When gaseous GeMe3Br (name: bromotrimethylgermane) is calculated with PBE0-D3(BJ)//ωB97X-D3(BJ) (remark: not checked against measurements), the vertical IE is 9.56 eV and the AIE is 9.28 eV.
When gaseous BCl3(OH2) (name: aquatrichloroboron) is calculated with B2GP-PLYP-D3(BJ)//ωB97X-D3(BJ) (remark: not checked against measurements), the vertical IE is 10.69 eV, the AIE is 10.20 eV, the adiabatic EA with the anion optimized to a complex of weakly interacting fragments is 1.00 eV and the VDE of the anion (dissociated into weakly bound fragments) is 5.74 eV.
We ran ωB97M-V//ωB97X-D3(BJ) on gaseous AsH(CF3) (name: hydrido(trifluoromethyl)arsenic) (remark: not checked against measurements) and found that its vertical IE is 9.78 eV, its IE_ad (rearranged cation structure) is 8.77 eV, its E(neutral) − E(anion) with both at the neutral equilibrium geometry is 1.79 eV, its adiabatic electron affinity EA_ad is 1.93 eV and its first VDE of the corresponding monoanion is 2.02 eV.
We ran r²SCAN-D4//ωB97X-D3(BJ) on gaseous Ir(hfac)(C2H4) (name: (ethylene)(hexafluoroacetylacetonato)iridium) (remark: not checked against measurements) and found that its vertical IE is 7.77 eV, its AIE is 7.70 eV, its adiabatic electron affinity EA_ad is 2.19 eV and its first VDE of the corresponding monoanion is 2.50 eV.